Computed values

Task: estimate the r2SCAN meta-GGA result for GaAlO3 (R-3) (remark: doubtful: it includes the strain energy of another functional's geometry).
Answer: energy relative to the ordered R32 structure -3.772 meV per atom

Q: What does DFT (PBEsol) give for ScLuO3 (R3c) (remark: doubtful: it includes the strain energy of another functional's geometry)?
A: The energy relative to the ordered R32 structure is -16.03 meV per atom.